Computed values

| crystal | symmetry | method | remark | highest optical phonon frequency at Γ [cm⁻¹] |
|---|---|---|---|---|
| TaNb7C8 (tantalum niobium carbide) | No. 42 | MACE-MPA-0 (machine-learned potential) | without LO-TO splitting | 506 |